IrRh2Al8 [P1], neutral Al vacancy defect (VAl) (site 6 of 8), 33-atom supercell by DFT-LDA → DOS within ~0.4 eV of EF 0.341 states/eV per atom
AuAg2Sn [I-4m2], Cd dopant on an Au site (CdAu), substitution level 1/8 by BEEF-vdW → DOS within ~0.4 eV of EF 0.313 states/eV per atom
Ta5Si3N [P6_3/mcm], vanadium dopant on a Ta site (17-fold site), 5% V doping by r²SCAN → DOS within ~0.4 eV of EF 0.368 states/eV per atom
La2PdAu3Ge4 [P4mm], Ag substituting for Au (5-fold site), 1 in 12 by BEEF-vdW → DOS within ~0.4 eV of EF 0.414 states/eV per atom
CeAl2Ge2 [P-3m1], neutral Ce vacancy, 30-atom cell by AM05 (remark: doubtful) → DOS within ~0.4 eV of EF 1.654 states/eV per atom, near-EF spin polarization 53.76 %, total magnetic moment per cell 3.995 Bohr magnetons
ordered InP0.5Sb0.5 [P-1], Ge dopant on a P site (GeP) (6-fold site), substitution level 1/9 by r²SCAN → DOS within ~0.4 eV of EF 0.282 states/eV per atom
In3Te2SeS [P-1] by GGA-PBEsol → DOS within ~0.4 eV of EF 0.245 states/eV per atom
Ca3Cu7Zn2 [C2/m], neutral Cu vacancy defect (VCu) (7-fold site), 36-atom supercell by N12 → DOS within ~0.4 eV of EF 0.464 states/eV per atom
La2Y2O [P4/mmm], neutral Y self-interstitial (Y_{i}), 30-atom supercell by HLE17 → DOS within ~0.4 eV of EF 1.481 states/eV per atom
Y2RuNi3P4 [P-4m2], neutral P vacancy defect (VP) (site 1 of 3), 30-atom supercell by SOGGA11 → DOS within ~0.4 eV of EF 0.531 states/eV per atom
Mg14GaSn [P4/mmm], neutral Ga-on-Mg antisite defect (GaMg) (site 4 of 5), 32-atom supercell by BLYP → DOS within ~0.4 eV of EF 0.426 states/eV per atom
Pt5Sn [C2/m], neutral Pt vacancy (site 3 of 3), 36-atom cell by r²SCAN → DOS within ~0.4 eV of EF 0.724 states/eV per atom
Sc2CoGa [P4/mmm], Rh substituting for Co, 1 in 8 by HSE12 → DOS within ~0.4 eV of EF 0.307 states/eV per atom, near-EF spin polarization 20.21 %, total magnetic moment per cell 8.13 Bohr magnetons, max. atomic spin moment ms 1.830 Bohr magnetons
Mn2FeInN [P4/mmm], neutral Fe vacancy defect (VFe), 30-atom supercell by r²SCAN → DOS within ~0.4 eV of EF 0.545 states/eV per atom, near-EF spin polarization -38.65 %, total magnetic moment per cell 51.75 Bohr magnetons, max. atomic spin moment ms 3.356 Bohr magnetons
La3IrPt2 [C2/m] by r2SCAN+SOC → DOS within ~0.4 eV of EF 0.571 states/eV per atom
Co5NiAl2 [Amm2] by N12 → DOS within ~0.4 eV of EF 1.306 states/eV per atom, near-EF spin polarization -54.77 %, max. atomic spin moment ms 1.209 Bohr magnetons